Formula	System	Theory	Remark	Activation barrier (from the adsorbed state) [eV]	Transition-state energy (relative to the separated reactants) [eV]	Reverse barrier [eV]	Overall barrier (largest rise from any state to a later one) [eV]
H-terminated Si(110) except at the reaction site	reaction Si2H6(g) → Si2H5* + H* (dissociative adsorption) at two top atoms that surface each other across a trough (bare Si and bare Si), periodic surface cell, 1.25 nm²	r²SCAN+rVV10	this method missed its lab check on barriers; a barrierless path may exist	0.15	-0.11	2.35	0.15